Relaxed structures from a DFT study of interstitial C near the interface of nitrided SiO2 on 4H-SiC(11-20)

They can include metastable forms and reference structures, such as a clean host or a free molecule. Learned potentials proposed many of the starting structures, and made any amorphous part.

A periodic cell (C69H4N12O60Si107, charge -2), relaxed in r2SCAN:
252
Lattice="10.6618 0 0 0 10.0772 0 0.2082 1.0451 27.3764" pbc="T T T"
N 10.328 6.632 0.271
Si 2.745 0.233 0.61
C 2.829 2.142 0.581
Si 10.012 5.065 0.552
C 9.7 7.874 0.634
Si 1.025 2.73 0.662
Si 6.198 7.835 0.743
Si 0.837 7.942 0.656
C 6.325 9.709 0.713
Si 8.041 0.427 0.759
Si 6.294 2.895 0.808
N 0.96 4.447 0.825
Si 4.593 5.325 0.788
N 1.137 9.768 0.838
N 6.218 4.647 0.914
N 4.609 7.069 0.921
N 7.85 2.186 0.953
Si 0.098 0.225 2.146
C 8.941 4.648 2.115
Si 1.791 5.282 2.134
Si 5.402 0.284 2.217
C 0.049 2.111 2.165
Si 3.611 2.778 2.213
Si 8.914 2.773 2.211
C 3.583 4.67 2.221
Si 7.187 5.324 2.2
C 1.812 7.171 2.159
C 7.148 7.207 2.214
Si 3.591 7.768 2.193
Si 8.891 7.977 2.188
C 3.659 9.673 2.152
C 5.367 2.174 2.268
C 8.927 9.852 2.251
Si 2.716 0.23 3.698
C 2.696 2.138 3.73
Si 0.914 2.772 3.709
C 0.926 4.667 3.727
Si 9.816 5.319 3.68
C 9.793 7.205 3.731
Si 0.918 7.803 3.684
Si 6.257 7.824 3.746
C 0.94 9.69 3.74
Si 8.058 0.318 3.774
C 8.049 2.199 3.804
Si 6.273 2.807 3.778
C 6.279 4.694 3.768
Si 4.483 5.308 3.753
C 4.472 7.201 3.776
C 6.285 9.721 3.763
Si 0.055 0.255 5.263
Si 5.38 0.262 5.276
C 0.047 2.154 5.282
C 5.37 2.16 5.305
Si 3.591 2.774 5.268
Si 8.938 2.8 5.301
C 3.592 4.662 5.291
C 8.937 4.683 5.272
Si 1.81 5.3 5.255
Si 7.16 5.311 5.284
C 1.809 7.192 5.274
C 7.154 7.202 5.291
Si 3.583 7.818 5.281
Si 8.935 7.82 5.261
C 3.601 9.708 5.277
C 8.939 9.712 5.303
Si 2.71 0.26 6.806
Si 8.05 0.262 6.823
C 2.707 2.154 6.827
C 8.041 2.16 6.846
Si 0.932 2.778 6.806
Si 6.264 2.784 6.823
C 0.932 4.667 6.818
C 6.265 4.672 6.833
Si 4.485 5.299 6.813
Si 9.822 5.309 6.798
C 4.487 7.195 6.832
C 9.82 7.201 6.825
Si 0.933 7.817 6.8
Si 6.266 7.823 6.809
C 0.938 9.706 6.83
C 6.268 9.711 6.827
Si 1.82 5.298 8.342
Si 8.938 7.819 8.347
Si 5.379 10.34 8.346
C 5.372 2.157 8.365
C 10.706 2.152 8.364
Si 3.596 2.779 8.356
Si 8.93 2.78 8.365
C 3.597 4.667 8.363
C 8.932 4.669 8.359
Si 7.157 5.303 8.351
C 1.827 7.193 8.352
C 7.16 7.196 8.355
Si 3.602 7.818 8.354
C 3.601 9.708 8.365
C 8.936 9.707 8.374
Si 10.712 10.334 8.361
C 2.704 2.152 9.916
C 8.036 2.154 9.919
Si 0.925 2.771 9.894
Si 6.259 2.781 9.886
C 0.932 4.661 9.895
C 6.266 4.67 9.9
Si 4.491 5.299 9.886
Si 9.817 5.294 9.888
C 4.502 7.196 9.906
C 9.831 7.188 9.894
Si 0.947 7.812 9.879
Si 6.279 7.819 9.879
C 0.94 9.702 9.925
C 6.271 9.707 9.887
Si 2.715 10.333 9.901
Si 8.05 10.337 9.897
C 10.698 2.145 11.443
C 5.376 2.164 11.427
Si 3.586 2.781 11.446
C 3.613 4.673 11.434
C 8.918 4.657 11.446
Si 1.827 5.284 11.416
Si 7.145 5.302 11.427
C 1.843 7.191 11.414
C 7.172 7.198 11.418
Si 3.624 7.815 11.439
Si 8.959 7.816 11.419
C 8.934 9.707 11.449
Si 5.393 10.338 11.407
Si 8.914 2.763 11.457
C 3.605 9.712 11.458
Si 10.712 10.324 11.467
Si 9.839 5.298 12.948
C 8.014 2.139 13.045
C 2.66 2.157 13.037
Si 0.885 2.735 13.003
Si 6.245 2.784 12.975
C 0.926 4.64 12.973
C 6.261 4.674 13.014
Si 4.476 5.303 12.987
C 4.549 7.186 13.014
C 9.883 7.185 12.96
Si 0.991 7.802 12.965
Si 6.315 7.812 12.968
C 6.288 9.707 12.951
Si 2.7 10.349 12.998
Si 8.067 10.311 13.008
C 0.946 9.691 13.079
N 2.008 7.119 14.24
N 10.572 2.019 14.329
N 5.221 2.155 14.262
N 3.488 4.638 14.312
N 7.318 7.152 14.278
Si 1.877 5.383 14.401
Si 8.934 7.829 14.434
N 9.007 9.592 14.357
Si 5.34 10.467 14.362
Si 8.987 2.778 14.532
Si 3.636 2.885 14.458
C 8.994 4.68 14.54
Si 7.237 5.392 14.452
Si 3.585 7.832 14.47
C 3.643 9.698 14.481
Si 10.598 10.341 14.558
H 3.135 10.053 15.387
O 6.337 10.109 15.573
O 0.917 5.165 15.726
H 8.413 2.291 15.807
O 6.456 4.936 15.797
O 9.637 7.118 15.751
Si 9.975 5.506 15.906
O 4.179 7.325 15.901
O 3.134 2.525 15.987
O 0.454 9.913 16.079
O 4.153 4.677 17.129
Si 5.736 5.044 17.217
Si 6.4 9.997 17.15
Si 3.337 3.31 17.405
O 9.54 5.042 17.397
Si 4.634 7.59 17.424
O 5.137 9.112 17.626
O 7.774 9.292 17.556
Si 0.545 9.963 17.712
O 6.436 1.395 17.759
O 5.837 6.558 17.762
O 1.911 3.562 18.089
O 0.405 1.425 18.155
O 6.412 3.987 18.227
O 1.969 9.425 18.262
O 4.235 2.48 18.48
O 3.422 7.321 18.456
O 10.087 9.114 18.536
Si 5.843 2.549 18.693
Si 0.963 2.649 19.037
Si 9.884 5.012 18.975
Si 8.531 9.242 18.977
O 0.439 6.044 19.288
Si 2.752 8.495 19.343
O 10.335 3.53 19.438
O 7.892 7.991 19.771
O 8.628 5.473 19.891
O 8.273 10.565 19.878
O 3.957 9.279 20.066
O 6.324 2.316 20.196
O 1.838 2.162 20.296
O 1.783 7.9 20.492
Si 0.658 6.774 20.728
Si 8.434 6.841 20.765
Si 7.232 1.181 20.919
O 9.901 7.401 21.204
O 6.171 10.13 21.405
Si 4.59 9.752 21.477
O 3.763 1.009 21.824
Si 2.381 1.833 21.778
O 1.031 5.686 21.86
O 8.111 1.917 22.047
O 7.471 6.581 22.013
O 1.19 1.006 22.501
O 4.41 8.56 22.537
O 2.734 3.162 22.633
O 9.752 4.026 22.598
O 7.054 4.162 22.86
Si 8.377 3.215 22.996
Si 0.203 5.106 23.143
Si 6.857 5.73 23.278
O 5.334 6.284 23.535
O 10.128 6.267 23.942
Si 5.065 7.882 23.86
O 6.557 8.45 24.042
Si 1.117 10.859 24.117
Si 2.39 3.421 24.206
O 1.286 4.58 24.202
O 8.626 2.681 24.492
O 2.149 9.693 24.474
O 10.254 10.65 24.54
O 7.677 5.849 24.658
O 1.679 2.119 24.827
O 3.669 3.777 25.095
O 4.182 8.317 25.142
O 7.713 10.397 25.074
Si 8.985 1.288 25.246
Si 9.107 6.431 25.188
O 8.928 8.035 25.21
Si 7.53 8.817 25.282
Si 3.05 9.314 25.784
O 9.481 5.588 26.519
Si 4.096 4.028 26.644
O 6.83 8.351 26.643
O 3.587 10.659 26.582
O 9.198 1.524 26.8
H 0.516 3.416 26.805
O 5.65 3.518 26.835
O 4.149 5.659 26.836
O 2.1 8.578 26.805
H 5.989 11.104 27.204

A periodic cell (C69H4N12O60Si107), relaxed in r2SCAN:
252
Lattice="10.6618 0 0 0 10.0772 0 0.2082 1.0451 27.3764" pbc="T T T"
Si 10.051 5.159 0.538
C 10.255 6.997 0.495
Si 2.736 0.221 0.603
C 2.804 2.131 0.575
Si 1.024 2.779 0.649
Si 8.02 0.445 0.734
N 9.021 7.288 0.67
Si 6.166 7.842 0.726
Si 1.157 7.923 0.717
C 6.316 9.717 0.713
Si 6.289 2.898 0.788
N 0.98 4.513 0.831
Si 4.595 5.315 0.784
N 1.095 9.669 0.838
N 7.866 2.189 0.909
N 6.225 4.65 0.9
N 4.597 7.063 0.926
C 0.059 2.119 2.144
C 8.972 4.677 2.076
Si 0.097 0.246 2.172
Si 5.399 0.29 2.222
Si 3.616 2.767 2.216
Si 8.927 2.792 2.182
C 3.606 4.659 2.23
Si 1.839 5.25 2.185
Si 7.187 5.336 2.189
C 1.873 7.146 2.226
Si 3.65 7.765 2.239
Si 8.741 7.959 2.232
C 3.646 9.672 2.151
C 8.947 9.802 2.199
C 5.374 2.175 2.254
C 7.051 7.222 2.263
Si 2.726 0.24 3.719
C 2.704 2.141 3.731
Si 0.925 2.771 3.723
C 0.936 4.669 3.735
Si 9.821 5.314 3.68
C 9.789 7.227 3.667
Si 0.93 7.813 3.733
C 0.945 9.699 3.738
Si 8.062 0.316 3.77
C 8.066 2.201 3.766
Si 6.278 2.808 3.775
C 6.298 4.693 3.759
Si 4.501 5.299 3.774
C 4.469 7.197 3.812
Si 6.224 7.837 3.8
C 6.283 9.732 3.762
Si 0.06 0.264 5.283
Si 5.386 0.277 5.292
C 0.053 2.16 5.277
C 5.38 2.169 5.299
Si 3.599 2.779 5.284
Si 8.944 2.804 5.294
C 3.601 4.666 5.296
C 8.946 4.694 5.256
Si 1.82 5.298 5.279
Si 7.165 5.315 5.291
C 1.804 7.194 5.284
C 7.16 7.209 5.299
Si 3.582 7.823 5.314
Si 8.934 7.831 5.265
C 3.606 9.713 5.28
C 8.944 9.72 5.286
Si 2.716 0.268 6.825
Si 8.053 0.273 6.827
C 2.714 2.16 6.828
C 8.049 2.17 6.83
Si 0.939 2.783 6.82
Si 6.269 2.793 6.831
C 0.939 4.671 6.821
C 6.273 4.681 6.83
Si 4.492 5.304 6.831
Si 9.829 5.311 6.806
C 4.49 7.201 6.839
C 9.823 7.205 6.807
Si 0.935 7.824 6.822
Si 6.27 7.829 6.831
C 0.942 9.713 6.83
C 6.273 9.719 6.826
C 5.379 2.165 8.361
C 10.712 2.16 8.361
Si 3.603 2.786 8.37
Si 8.936 2.787 8.37
C 3.604 4.674 8.366
C 8.938 4.676 8.352
Si 1.827 5.304 8.358
Si 7.162 5.31 8.362
C 1.831 7.199 8.353
C 7.164 7.203 8.358
Si 3.607 7.825 8.373
Si 8.939 7.825 8.351
C 3.606 9.716 8.367
C 8.941 9.714 8.363
Si 5.384 10.349 8.359
Si 10.717 10.344 8.374
C 2.711 2.16 9.917
C 8.043 2.162 9.911
Si 0.931 2.779 9.905
Si 6.265 2.789 9.895
C 0.937 4.668 9.895
C 6.272 4.678 9.899
Si 4.497 5.306 9.9
Si 9.823 5.301 9.895
C 4.507 7.203 9.909
C 9.836 7.196 9.884
Si 0.952 7.82 9.891
Si 6.283 7.827 9.892
C 0.945 9.709 9.923
C 6.277 9.715 9.886
Si 2.721 10.342 9.914
Si 8.055 10.344 9.903
C 5.382 2.172 11.426
C 10.705 2.153 11.443
C 3.619 4.681 11.437
C 8.925 4.665 11.441
Si 1.833 5.291 11.427
Si 7.152 5.31 11.436
C 1.848 7.198 11.414
C 7.178 7.206 11.419
Si 8.964 7.823 11.424
C 8.94 9.715 11.443
Si 5.398 10.348 11.417
Si 3.593 2.789 11.459
Si 8.921 2.77 11.462
Si 3.629 7.823 11.452
C 3.611 9.72 11.46
Si 10.718 10.332 11.476
C 8.02 2.148 13.04
C 2.667 2.167 13.042
Si 0.892 2.744 13.011
Si 6.252 2.793 12.981
C 0.933 4.648 12.974
C 6.267 4.683 13.013
Si 4.483 5.312 12.998
Si 9.847 5.306 12.952
C 4.554 7.195 13.016
C 9.889 7.193 12.956
Si 0.996 7.811 12.972
Si 6.32 7.82 12.978
C 6.293 9.714 12.954
Si 8.071 10.32 13.012
Si 2.707 10.359 13.009
C 0.952 9.699 13.076
N 2.015 7.127 14.239
N 10.576 2.025 14.325
N 5.228 2.163 14.259
N 3.495 4.646 14.314
N 7.324 7.159 14.278
N 9.012 9.599 14.35
Si 1.885 5.391 14.408
Si 8.938 7.836 14.438
Si 5.349 10.477 14.373
Si 8.992 2.786 14.536
Si 3.646 2.894 14.471
C 9.001 4.688 14.536
Si 7.245 5.399 14.459
Si 3.591 7.842 14.481
C 3.651 9.707 14.486
Si 10.601 10.349 14.56
H 3.143 10.062 15.393
O 6.353 10.13 15.578
O 0.924 5.169 15.726
O 9.647 7.123 15.747
H 8.412 2.296 15.805
O 6.465 4.934 15.797
Si 9.983 5.511 15.907
O 4.189 7.33 15.904
O 3.154 2.532 15.999
O 0.453 9.909 16.07
O 4.169 4.684 17.136
Si 5.753 5.051 17.223
Si 6.414 10.012 17.157
Si 3.357 3.318 17.42
O 9.543 5.038 17.391
Si 4.656 7.597 17.425
O 5.153 9.121 17.623
O 7.79 9.31 17.562
Si 0.548 9.962 17.703
O 6.45 1.404 17.778
O 5.861 6.568 17.756
O 0.41 1.428 18.136
O 1.925 3.564 18.098
O 6.433 3.999 18.236
O 1.974 9.419 18.238
O 4.254 2.496 18.504
O 3.45 7.326 18.465
O 10.099 9.117 18.544
Si 5.864 2.564 18.707
Si 0.966 2.644 19.023
Si 9.893 5.005 18.967
Si 8.545 9.252 18.983
O 0.449 6.038 19.278
Si 2.758 8.504 19.325
O 10.342 3.526 19.439
O 7.901 8 19.776
O 8.637 5.469 19.884
O 8.295 10.568 19.904
O 3.943 9.33 20.044
O 6.355 2.336 20.213
O 1.829 2.135 20.29
O 1.797 7.904 20.484
Si 0.675 6.774 20.708
Si 8.45 6.84 20.746
Si 7.246 1.187 20.929
O 9.916 7.388 21.201
Si 4.59 9.774 21.449
O 6.172 10.141 21.408
Si 2.375 1.821 21.763
O 3.768 1.019 21.857
O 1.053 5.684 21.851
O 7.489 6.571 22.004
O 8.111 1.904 22.095
O 1.2 0.972 22.501
O 4.39 8.557 22.491
O 2.684 3.159 22.63
O 9.734 4.051 22.616
O 7.046 4.152 22.899
Si 8.377 3.217 23.012
Si 0.206 5.127 23.118
Si 6.862 5.729 23.253
O 5.337 6.274 23.515
Si 5.059 7.872 23.787
O 10.152 6.332 23.896
O 6.543 8.457 23.99
Si 1.093 10.843 24.102
Si 2.348 3.411 24.194
O 1.241 4.571 24.22
O 8.645 2.715 24.536
O 2.058 9.636 24.533
O 10.225 10.64 24.522
O 7.687 5.892 24.644
O 1.668 2.091 24.833
O 7.65 10.443 25.035
O 3.63 3.769 25.092
Si 9.106 6.523 25.096
O 4.193 8.305 25.094
Si 8.959 1.284 25.214
O 8.913 8.124 25.185
Si 7.478 8.859 25.229
Si 3.059 9.258 25.744
O 9.584 5.817 26.477
Si 4.082 4.021 26.62
O 6.792 8.41 26.611
O 3.535 10.599 26.597
O 9.198 1.346 26.805
H 0.495 3.493 26.793
O 5.636 3.513 26.827
O 4.132 5.648 26.846
O 2.197 8.418 26.81
H 5.984 1.042 27.203

A periodic cell (C69H4N12O60Si107, charge -1, net moment 1 μB), relaxed in r2SCAN:
252
Lattice="10.6618 0 0 0 10.0772 0 0.2082 1.0451 27.3764" pbc="T T T"
C 10.288 6.804 0.246
Si 9.982 5.097 0.518
Si 2.729 0.233 0.586
C 2.802 2.148 0.58
Si 0.98 7.892 0.649
Si 1.011 2.768 0.652
Si 6.194 7.842 0.737
C 6.316 9.715 0.718
Si 8.017 0.442 0.771
Si 6.282 2.897 0.801
N 0.937 4.491 0.823
Si 4.591 5.324 0.785
N 1.108 9.699 0.798
N 7.85 2.19 0.938
N 6.217 4.648 0.909
N 4.63 7.064 0.936
N 9.762 7.902 0.879
Si 0.09 0.227 2.134
C 0.048 2.114 2.15
C 8.94 4.662 2.104
Si 1.794 5.278 2.149
C 3.64 9.679 2.14
Si 5.386 0.291 2.22
Si 3.6 2.78 2.212
Si 8.914 2.782 2.204
C 3.58 4.673 2.221
Si 7.181 5.323 2.2
C 1.825 7.169 2.198
C 7.157 7.214 2.208
Si 3.607 7.771 2.203
C 5.359 2.18 2.264
Si 8.859 7.988 2.28
C 8.912 9.855 2.267
Si 2.713 0.238 3.701
C 2.692 2.143 3.73
Si 0.911 2.772 3.712
C 0.922 4.67 3.728
Si 9.812 5.319 3.685
C 9.798 7.218 3.743
Si 0.931 7.81 3.716
C 0.935 9.698 3.73
Si 8.044 0.338 3.792
C 8.044 2.216 3.797
Si 6.264 2.816 3.779
C 6.276 4.703 3.766
Si 4.48 5.312 3.758
C 4.478 7.208 3.78
Si 6.254 7.833 3.756
C 6.275 9.73 3.762
Si 0.051 0.264 5.268
Si 5.374 0.273 5.283
C 0.042 2.161 5.279
C 5.367 2.169 5.304
Si 3.587 2.78 5.275
Si 8.934 2.81 5.304
C 3.59 4.669 5.291
C 8.935 4.694 5.27
Si 1.809 5.302 5.264
Si 7.156 5.319 5.29
C 1.812 7.196 5.283
C 7.154 7.212 5.293
Si 3.587 7.825 5.291
Si 8.932 7.831 5.286
C 3.596 9.715 5.275
C 8.934 9.723 5.305
Si 2.708 0.267 6.813
Si 8.046 0.274 6.831
C 2.705 2.161 6.828
C 8.039 2.17 6.844
Si 0.929 2.784 6.812
Si 6.26 2.792 6.828
C 0.93 4.673 6.819
C 6.263 4.681 6.832
Si 4.483 5.306 6.82
Si 9.821 5.314 6.807
C 4.486 7.202 6.834
C 9.82 7.206 6.829
Si 0.935 7.824 6.812
Si 6.263 7.83 6.819
C 0.935 9.713 6.828
C 6.265 9.719 6.827
Si 1.819 5.304 8.35
C 5.37 2.165 8.365
C 10.704 2.16 8.363
Si 3.593 2.786 8.363
Si 8.928 2.787 8.371
C 3.596 4.674 8.365
C 8.93 4.676 8.359
Si 7.154 5.31 8.357
C 1.826 7.199 8.355
C 7.159 7.203 8.356
Si 3.601 7.825 8.363
Si 8.935 7.825 8.357
C 3.598 9.716 8.365
C 8.934 9.714 8.373
Si 5.376 10.348 8.353
Si 10.71 10.343 8.366
C 2.703 2.16 9.918
C 8.034 2.161 9.918
Si 0.923 2.778 9.9
Si 6.257 2.788 9.892
C 0.93 4.667 9.896
C 6.264 4.677 9.9
Si 4.489 5.306 9.893
Si 9.816 5.3 9.893
C 4.5 7.203 9.907
C 9.83 7.195 9.894
Si 0.947 7.819 9.887
Si 6.277 7.826 9.886
C 0.939 9.708 9.924
C 6.269 9.714 9.887
Si 2.714 10.34 9.907
Si 8.047 10.344 9.903
C 5.374 2.17 11.428
C 10.697 2.151 11.444
C 3.612 4.679 11.436
C 8.918 4.663 11.445
Si 1.826 5.29 11.422
Si 7.144 5.308 11.432
C 1.842 7.197 11.416
C 7.171 7.205 11.419
Si 3.623 7.821 11.446
Si 8.958 7.822 11.425
C 8.933 9.713 11.448
Si 5.391 10.346 11.413
Si 3.585 2.787 11.454
Si 8.913 2.769 11.462
C 3.604 9.719 11.459
Si 10.711 10.331 11.472
C 8.013 2.145 13.044
C 2.66 2.164 13.042
Si 0.885 2.741 13.009
Si 6.244 2.79 12.979
C 0.926 4.646 12.974
C 6.26 4.681 13.013
Si 4.475 5.309 12.994
Si 9.839 5.303 12.951
C 4.548 7.192 13.016
C 9.883 7.191 12.96
Si 0.99 7.808 12.97
Si 6.314 7.817 12.974
C 6.287 9.712 12.953
Si 8.064 10.317 13.012
Si 2.7 10.356 13.004
C 0.945 9.696 13.077
N 2.008 7.125 14.241
N 10.57 2.023 14.327
N 5.22 2.16 14.262
N 3.489 4.643 14.315
N 7.318 7.156 14.279
Si 1.878 5.388 14.406
Si 8.932 7.833 14.439
N 9.005 9.597 14.355
Si 5.341 10.473 14.369
Si 8.986 2.783 14.535
Si 3.638 2.89 14.468
C 8.994 4.685 14.537
Si 7.237 5.396 14.455
Si 3.585 7.838 14.477
C 3.644 9.704 14.484
Si 10.596 10.346 14.558
H 3.135 10.059 15.391
O 6.342 10.12 15.577
O 0.918 5.166 15.727
H 8.409 2.295 15.808
O 6.455 4.931 15.794
O 9.638 7.119 15.752
Si 9.976 5.506 15.906
O 4.182 7.328 15.903
O 3.144 2.529 15.998
O 0.452 9.907 16.071
O 4.161 4.677 17.139
Si 5.746 5.045 17.22
Si 6.408 10.001 17.154
Si 3.351 3.309 17.421
O 9.539 5.029 17.39
Si 4.647 7.59 17.424
O 5.146 9.114 17.626
O 7.782 9.294 17.556
Si 0.546 9.952 17.704
O 6.45 1.395 17.771
O 5.853 6.561 17.755
O 0.413 1.415 18.146
O 1.924 3.55 18.11
O 6.428 3.99 18.228
O 1.971 9.404 18.241
O 4.253 2.483 18.497
O 3.442 7.314 18.463
O 10.094 9.103 18.534
Si 5.863 2.554 18.701
Si 0.965 2.631 19.038
Si 9.889 4.996 18.967
Si 8.541 9.237 18.977
O 0.444 6.029 19.276
Si 2.752 8.489 19.332
O 10.338 3.516 19.437
O 7.897 7.987 19.77
O 8.632 5.459 19.88
O 8.295 10.559 19.887
O 3.94 9.305 20.05
O 6.358 2.328 20.204
O 1.82 2.123 20.307
O 1.789 7.887 20.485
Si 0.665 6.759 20.713
Si 8.441 6.827 20.749
Si 7.249 1.176 20.92
O 9.908 7.38 21.198
O 6.176 10.127 21.385
Si 4.596 9.759 21.452
O 3.777 1.01 21.843
Si 2.379 1.807 21.783
O 1.038 5.663 21.846
O 7.475 6.556 21.997
O 8.113 1.889 22.081
O 1.215 0.954 22.527
O 4.422 8.55 22.5
O 2.705 3.146 22.634
O 9.746 4.009 22.607
O 7.05 4.139 22.877
Si 8.376 3.197 23.011
Si 0.203 5.096 23.123
Si 6.856 5.714 23.257
O 5.336 6.274 23.518
Si 5.091 7.879 23.809
O 10.129 6.277 23.902
O 6.593 8.423 24
Si 1.117 10.834 24.139
Si 2.37 3.409 24.203
O 1.262 4.565 24.209
O 8.63 2.687 24.527
O 7.673 5.855 24.643
O 2.1 9.644 24.562
O 10.249 10.641 24.556
O 1.682 2.099 24.84
O 7.696 10.397 25.045
O 3.65 3.778 25.092
Si 9.108 6.435 25.139
O 4.257 8.368 25.106
Si 8.973 1.276 25.244
O 8.94 8.043 25.214
Si 7.53 8.814 25.249
Si 3.126 9.324 25.784
O 9.518 5.603 26.47
Si 4.081 4.028 26.633
O 6.871 8.379 26.646
O 3.604 10.713 26.555
O 9.181 1.401 26.825
H 0.498 3.45 26.797
O 5.635 3.515 26.836
O 4.141 5.658 26.839
O 2.362 8.531 26.913
H 5.984 11.111 27.207
